Calculated properties

r2SCAN+rVV10 predicts that Ba2Ni5O10Br2 (space group P-1, no. 2) has a cell volume per atom of 17 Å^3/atom.